An In atom (bonded to 5 O; to 4 O without the defect; 3.64 Å from the defect) at an O vacancy (charge 0; the missing O was bonded to 4 In; nearest metals In at 1.8 Å, In at 1.9 Å, In at 1.9 Å, In at 3.6 Å and In at 3.7 Å) in a-In–Ga–Zn–O with cation ratio In:Ga:Zn = 5:1:3 was studied in r2SCAN meta-GGA (remark: not checked against measurements; a learned potential made the glass; with the core hole its sign may differ), where its initial-state In 1s binding-energy shift (relative to its element's mean in the defect-free film) equals -0.22 eV and its initial-state In 1s binding-energy shift (relative to the same atom without the defect) equals -0.31 eV. An In atom (bonded to 5 O; 3.98 Å from the defect) at an O vacancy holding one H (charge +1; as H on metal; the missing O was bonded to 1 In and 2 Ga; nearest metals Ga at 1.7 Å, Ga at 1.8 Å, In at 2.6 Å, Ga at 3.3 Å and In at 3.7 Å) in a-InGaO (In:Ga = 1:5) was studied in r2SCAN meta-GGA (remark: not checked against measurements; a learned potential made the glass; without the cell's charged background, about 0.2 eV higher per unit of positive charge; with the core hole its sign may differ), where its initial-state In 1s binding-energy shift (relative to its element's mean in the defect-free film) equals -0.43 eV and its initial-state In 1s binding-energy shift (relative to the same atom without the defect) equals -0.03 eV. Within r2SCAN meta-GGA, an In atom (bonded to 6 O; to 5 O without the defect; 3.81 Å from the defect) at an O vacancy holding one H (charge -1; as H on metal; the missing O was bonded to 1 In, 1 Ga and 1 Zn; nearest metals Zn at 1.7 Å, In at 1.9 Å, Ga at 2.3 Å, Ga at 2.6 Å and Ga at 3.1 Å) in glassy InGaZnO4 (remark: not checked against measurements; a learned potential made the glass; it may ionize in a larger cell; metals trap two of the electrons, and in HSE06 such forms are almost never as stable as charge +1; without the cell's charged background, about 0.2 eV higher per unit of positive charge; with the core hole its sign may differ) is found to have an initial-state In 1s binding-energy shift (relative to its element's mean in the defect-free film) of -0.34 eV and an initial-state In 1s binding-energy shift (relative to the same atom without the defect) of 0.19 eV. An In atom (bonded to 6 O; 3.67 Å from the defect) at an O vacancy with one H 3.3 Å away (charge -1; as H on metal; the missing O was bonded to 3 In and 1 Zn; the metals nearest to the vacant site are In at 1.8 Å, In at 1.9 Å, In at 2.0 Å, In at 3.4 Å and In at 3.5 Å) in a-InZnO (In:Zn = 2:1) was studied in r2SCAN meta-GGA (remark: not checked against measurements; a learned potential made the glass; metals trap two of the electrons, and in HSE06 such forms are almost never as stable as charge +1; without the cell's charged background, about 0.2 eV higher per unit of positive charge; with the core hole its sign may differ), where its initial-state In 1s binding-energy shift (relative to its element's mean in the defect-free film) equals 0.34 eV and its initial-state In 1s binding-energy shift (relative to the same atom without the defect) equals -0.12 eV. Within r2SCAN meta-GGA, an In atom (bonded to 5 O; 3.62 Å from the defect) at an O vacancy holding one H (charge +1; as H on metal; the missing O was bonded to 2 In and 1 Ga; nearest metals Ga at 1.8 Å, In at 2.5 Å, In at 2.5 Å, Zn at 3.2 Å and In at 3.6 Å) in amorphous In-Ga-Zn oxide (In:Ga:Zn = 5:1:6) (remark: not checked against measurements; a learned potential made the glass; without the cell's charged background, about 0.2 eV higher per unit of positive charge; with the core hole its sign may differ) is found to have an initial-state In 1s binding-energy shift (relative to its element's mean in the defect-free film) of 0.09 eV and an initial-state In 1s binding-energy shift (relative to the same atom without the defect) of 0.02 eV. Within r2SCAN meta-GGA, an In atom (bonded to 5 O; 3.87 Å from the defect) at interstitial H (charge +1; as a hydroxyl; nearest metals Ga at 2.4 Å, Zn at 2.5 Å, Ga at 3.1 Å, Ga at 3.2 Å and Ga at 3.3 Å) in a-In–Ga–Zn–O with cation ratio In:Ga:Zn = 1:4:1 (remark: not checked against measurements; a learned potential made the glass; includes a lasting rearrangement of the glass; without the cell's charged background, about 0.2 eV higher per unit of positive charge; with the core hole its sign may differ) is found to have an initial-state In 1s binding-energy shift (relative to its element's mean in the defect-free film) of -0.24 eV and an initial-state In 1s binding-energy shift (relative to the same atom without the defect) of -0.37 eV. Within r2SCAN meta-GGA, an In atom (bonded to 6 O; 3.04 Å from the defect) at interstitial H (charge +1; as a hydroxyl; nearest metals Ga at 2.4 Å, In at 2.6 Å, In at 2.7 Å, Zn at 2.8 Å and In at 3.0 Å) in a-In–Ga–Zn–O with cation ratio In:Ga:Zn = 3:1:1 (remark: not checked against measurements; a learned potential made the glass; without the cell's charged background, about 0.2 eV higher per unit of positive charge; with the core hole its sign may differ) is found to have an initial-state In 1s binding-energy shift (relative to its element's mean in the defect-free film) of 0.47 eV and an initial-state In 1s binding-energy shift (relative to the same atom without the defect) of 0.17 eV. Within r2SCAN meta-GGA, an In atom (bonded to 6 O; 3.35 Å from the defect) at interstitial H (charge -1; as a hydroxyl; nearest metals Zn at 2.4 Å, Zn at 2.5 Å, Zn at 2.6 Å, Zn at 2.8 Å and In at 3.3 Å) in a-InZnO (In:Zn = 1:1) (remark: not checked against measurements; a learned potential made the glass; it may ionize in a larger cell; metals trap two of the electrons, and in HSE06 such forms are almost never as stable as charge +1; without the cell's charged background, about 0.2 eV higher per unit of positive charge; with the core hole its sign may differ) is found to have an initial-state In 1s binding-energy shift (relative to its element's mean in the defect-free film) of -0.05 eV and an initial-state In 1s binding-energy shift (relative to the same atom without the defect) of 0.06 eV. Within r2SCAN meta-GGA, an In atom (bonded to 6 O; to 5 O without the defect; 3.62 Å from the defect) at an O vacancy holding two H (charge +2; as one H on metal and a hydroxyl; the missing O was bonded to 3 In and 1 Zn; nearest metals Zn at 1.7 Å, In at 2.0 Å, In at 2.6 Å, In at 3.0 Å and In at 3.6 Å) in a-InZnO (In:Zn = 1:3) (remark: not checked against measurements; a learned potential made the glass; without the cell's charged background, about 0.2 eV higher per unit of positive charge; with the core hole its sign may differ) is found to have an initial-state In 1s binding-energy shift (relative to its element's mean in the defect-free film) of -0.10 eV and an initial-state In 1s binding-energy shift (relative to the same atom without the defect) of 0.00 eV. Within r2SCAN meta-GGA, an In atom (bonded to 6 O; 3.50 Å from the defect) at an O vacancy (charge 0; the missing O was bonded to 2 In and 2 Ga; nearest metals Ga at 1.7 Å, Ga at 1.8 Å, In at 2.0 Å, In at 2.4 Å and In at 3.5 Å) in a-In–Ga–Zn–O with cation ratio In:Ga:Zn = 3:2:1 (remark: not checked against measurements; a learned potential made the glass; includes a lasting rearrangement of the glass; with the core hole its sign may differ) is found to have an initial-state In 1s binding-energy shift (relative to its element's mean in the defect-free film) of -0.09 eV and an initial-state In 1s binding-energy shift (relative to the same atom without the defect) of 0.29 eV. An In atom (with a share of the trapped electrons; neighbours O at 2.15, 2.21, 2.22 and 2.33 Å; nearest metal Ga at 2.58 Å; 1.54 Å from the defect) at an O vacancy with one H 3.6 Å away (charge -1; as H on metal; the missing O was bonded to 1 In and 2 Ga; the metals nearest to the vacant site are In at 1.5 Å, Ga at 1.7 Å, In at 2.5 Å, Ga at 3.0 Å and Ga at 3.3 Å) in a-InGaO (In:Ga = 1:2) was studied in r2SCAN meta-GGA (remark: not checked against measurements; a learned potential made the glass; metals trap two of the electrons, and in HSE06 such forms are almost never as stable as charge +1; without the cell's charged background, about 0.2 eV higher per unit of positive charge; with the core hole its sign may differ), where its initial-state In 1s binding-energy shift (relative to its element's mean in the defect-free film) equals 0.13 eV and its initial-state In 1s binding-energy shift (relative to the same atom without the defect) equals -0.06 eV. Within r2SCAN meta-GGA, an In atom (bonded to 6 O; 3.55 Å from the defect) at an O vacancy with one H 3.9 Å away (charge -1; as H on metal; the missing O was bonded to 1 In and 2 Ga; the metals nearest to the vacant site are In at 1.4 Å, Ga at 1.7 Å, Zn at 2.2 Å, Ga at 2.8 Å and Zn at 3.6 Å) in a-In–Ga–Zn–O with cation ratio In:Ga:Zn = 1:2:1 (remark: not checked against measurements; a learned potential made the glass; metals trap two of the electrons, and in HSE06 such forms are almost never as stable as charge +1; without the cell's charged background, about 0.2 eV higher per unit of positive charge; with the core hole its sign may differ) is found to have an initial-state In 1s binding-energy shift (relative to its element's mean in the defect-free film) of -0.43 eV and an initial-state In 1s binding-energy shift (relative to the same atom without the defect) of 0.05 eV. Within r2SCAN meta-GGA, an In atom (bonded to 6 O; 3.90 Å from the defect) at an O vacancy (charge +2; the missing O was bonded to 1 In and 3 Zn; nearest metals Zn at 1.8 Å, Zn at 2.0 Å, Zn at 2.2 Å, In at 2.4 Å and Ga at 3.5 Å) in a-In–Ga–Zn–O with cation ratio In:Ga:Zn = 1:1:4 (remark: not checked against measurements; a learned potential made the glass; without the cell's charged background, about 0.2 eV higher per unit of positive charge; with the core hole its sign may differ) is found to have an initial-state In 1s binding-energy shift (relative to its element's mean in the defect-free film) of 0.42 eV and an initial-state In 1s binding-energy shift (relative to the same atom without the defect) of 0.28 eV. Within r2SCAN meta-GGA, an In atom (bonded to 5 O; 3.02 Å from the defect) at an O vacancy holding one H (charge +1; as H on metal; the missing O was bonded to 4 Zn; nearest metals Zn at 1.9 Å, Zn at 2.0 Å, Zn at 2.0 Å, Zn at 2.6 Å and In at 3.0 Å) in a-InZnO (In:Zn = 1:5) (remark: not checked against measurements; a learned potential made the glass; without the cell's charged background, about 0.2 eV higher per unit of positive charge; with the core hole its sign may differ) is found to have an initial-state In 1s binding-energy shift (relative to its element's mean in the defect-free film) of 0.31 eV and an initial-state In 1s binding-energy shift (relative to the same atom without the defect) of 0.01 eV. Within r2SCAN meta-GGA, an In atom (bonded to 5 O and 1 H; to 5 O without the defect; 2.04 Å from the defect) at interstitial H (charge -1; as H on metal; nearest metals Ga at 1.6 Å, In at 2.0 Å, Ga at 2.7 Å, In at 2.7 Å and Ga at 3.3 Å) in a-InGaO (In:Ga = 1:1) (remark: not checked against measurements; a learned potential made the glass; usually not the lowest form at this charge; without the cell's charged background, about 0.2 eV higher per unit of positive charge; with the core hole its sign may differ) is found to have an initial-state In 1s binding-energy shift (relative to its element's mean in the defect-free film) of -0.06 eV and an initial-state In 1s binding-energy shift (relative to the same atom without the defect) of 0.06 eV. Within r2SCAN meta-GGA, an In atom (bonded to 6 O; 3.74 Å from the defect) at interstitial H (charge -1; as H on metal; nearest metals Ga at 1.7 Å, In at 1.9 Å, Ga at 3.0 Å, In at 3.2 Å and In at 3.4 Å) in a-InGaO (In:Ga = 2:1) (remark: not checked against measurements; a learned potential made the glass; the structure isn't a minimum in HSE06; usually not the lowest form at this charge; without the cell's charged background, about 0.2 eV higher per unit of positive charge; with the core hole its sign may differ) is found to have an initial-state In 1s binding-energy shift (relative to its element's mean in the defect-free film) of -0.03 eV and an initial-state In 1s binding-energy shift (relative to the same atom without the defect) of -0.18 eV. An In atom (bonded to 5 O; 2.96 Å from the defect) at an O vacancy (charge 0; the missing O was bonded to 1 In, 1 Ga and 1 Zn; nearest metals Ga at 1.7 Å, Zn at 1.7 Å, In at 2.2 Å, In at 3.0 Å and Zn at 3.3 Å) in a-In–Ga–Zn–O with cation ratio In:Ga:Zn = 2:1:3 was studied in r2SCAN meta-GGA (remark: not checked against measurements; a learned potential made the glass; with the core hole its sign may differ), where its initial-state In 1s binding-energy shift (relative to its element's mean in the defect-free film) equals 0.08 eV and its initial-state In 1s binding-energy shift (relative to the same atom without the defect) equals 0.05 eV. An In atom (bonded to 5 O; 3.09 Å from the defect) at interstitial H (charge +1; as a hydroxyl; nearest metals Zn at 2.5 Å, Zn at 2.5 Å, In at 2.7 Å, In at 2.7 Å and In at 2.8 Å) in a-InZnO (In:Zn = 5:1) was studied in r2SCAN meta-GGA (remark: not checked against measurements; a learned potential made the glass; without the cell's charged background, about 0.2 eV higher per unit of positive charge; with the core hole its sign may differ), where its initial-state In 1s binding-energy shift (relative to its element's mean in the defect-free film) equals 0.22 eV and its initial-state In 1s binding-energy shift (relative to the same atom without the defect) equals -0.06 eV. An In atom (bonded to 6 O; 3.64 Å from the defect) at an O vacancy with one H 2.5 Å away (charge -1; as H on metal; the missing O was bonded to 2 In and 1 Ga; the metals nearest to the vacant site are In at 1.4 Å, Ga at 1.6 Å, In at 2.2 Å, In at 3.2 Å and In at 3.5 Å) in amorphous In-Ga-Zn oxide (In:Ga:Zn = 10:1:1) was studied in r2SCAN meta-GGA (remark: not checked against measurements; a learned potential made the glass; metals trap two of the electrons, and in HSE06 such forms are almost never as stable as charge +1; without the cell's charged background, about 0.2 eV higher per unit of positive charge; with the core hole its sign may differ), where its initial-state In 1s binding-energy shift (relative to its element's mean in the defect-free film) equals -0.37 eV and its initial-state In 1s binding-energy shift (relative to the same atom without the defect) equals 0.09 eV. Within r2SCAN meta-GGA, an In atom (bonded to 6 O; to 5 O without the defect; 2.59 Å from the defect) at interstitial H (charge +1; as a hydroxyl; nearest metals In at 2.6 Å, In at 2.6 Å, In at 2.6 Å, In at 2.8 Å and In at 3.2 Å) in a-InGaO (In:Ga = 3:1) (remark: not checked against measurements; a learned potential made the glass; includes a lasting rearrangement of the glass; without the cell's charged background, about 0.2 eV higher per unit of positive charge; with the core hole its sign may differ) is found to have an initial-state In 1s binding-energy shift (relative to its element's mean in the defect-free film) of -0.06 eV and an initial-state In 1s binding-energy shift (relative to the same atom without the defect) of 0.20 eV. An In atom (bonded to 6 O; 3.70 Å from the defect) at interstitial H (charge +1; as a hydroxyl; nearest metals Ga at 2.5 Å, In at 2.7 Å, In at 2.9 Å, Zn at 3.1 Å and Ga at 3.1 Å) in amorphous In-Ga-Zn oxide (In:Ga:Zn = 2:3:1) was studied in r2SCAN meta-GGA (remark: not checked against measurements; a learned potential made the glass; without the cell's charged background, about 0.2 eV higher per unit of positive charge; with the core hole its sign may differ), where its initial-state In 1s binding-energy shift (relative to its element's mean in the defect-free film) equals 0.11 eV and its initial-state In 1s binding-energy shift (relative to the same atom without the defect) equals 0.03 eV. Within r2SCAN meta-GGA, an In atom (bonded to 6 O; 2.89 Å from the defect) at interstitial H (charge -1; as H on metal; nearest metals In at 1.8 Å, In at 2.0 Å, In at 2.9 Å, In at 3.1 Å and In at 3.1 Å) in amorphous In2O3 (remark: not checked against measurements; a learned potential made the glass; usually not the lowest form at this charge; includes a lasting rearrangement of the glass; without the cell's charged background, about 0.2 eV higher per unit of positive charge; with the core hole its sign may differ) is found to have an initial-state In 1s binding-energy shift (relative to its element's mean in the defect-free film) of -0.08 eV and an initial-state In 1s binding-energy shift (relative to the same atom without the defect) of -0.16 eV. An In atom (bonded to 6 O; 3.58 Å from the defect) at an O vacancy (charge +2; the missing O was bonded to 3 In and 1 Ga; nearest metals Ga at 2.3 Å, In at 2.6 Å, In at 2.6 Å, In at 2.6 Å and Zn at 2.7 Å) in a-In–Ga–Zn–O with cation ratio In:Ga:Zn = 4:1:1 was studied in r2SCAN meta-GGA (remark: not checked against measurements; a learned potential made the glass; without the cell's charged background, about 0.2 eV higher per unit of positive charge; with the core hole its sign may differ), where its initial-state In 1s binding-energy shift (relative to its element's mean in the defect-free film) equals 0.00 eV and its initial-state In 1s binding-energy shift (relative to the same atom without the defect) equals 0.34 eV. An In atom (bonded to 5 O; 2.58 Å from the defect) at an O vacancy with one H 2.2 Å away (charge -1; as H on metal; the missing O was bonded to 1 In, 1 Ga and 2 Zn; the metals nearest to the vacant site are Zn at 1.4 Å, Ga at 1.5 Å, Zn at 2.0 Å, In at 2.4 Å and Zn at 3.4 Å) in a-In–Ga–Zn–O with cation ratio In:Ga:Zn = 4:2:3 was studied in r2SCAN meta-GGA (remark: not checked against measurements; a learned potential made the glass; it may ionize in a larger cell; metals trap two of the electrons, and in HSE06 such forms are almost never as stable as charge +1; without the cell's charged background, about 0.2 eV higher per unit of positive charge; with the core hole its sign may differ), where its initial-state In 1s binding-energy shift (relative to its element's mean in the defect-free film) equals 0.04 eV and its initial-state In 1s binding-energy shift (relative to the same atom without the defect) equals -0.08 eV. An In atom (neighbours O at 2.11, 2.18, 2.22, 2.32 and 2.50 Å; H at 1.75 Å; nearest metal In at 3.17 Å; 1.75 Å from the defect) at interstitial H (charge -1; as H on metal; nearest metals In at 1.8 Å, In at 2.1 Å, In at 2.8 Å, Ga at 3.1 Å and In at 3.2 Å) in amorphous In-Ga-Zn oxide (In:Ga:Zn = 2:1:1) was studied in r2SCAN meta-GGA (remark: not checked against measurements; a learned potential made the glass; usually not the lowest form at this charge; without the cell's charged background, about 0.2 eV higher per unit of positive charge; with the core hole its sign may differ), where its initial-state In 1s binding-energy shift (relative to its element's mean in the defect-free film) equals 0.09 eV and its initial-state In 1s binding-energy shift (relative to the same atom without the defect) equals -0.08 eV.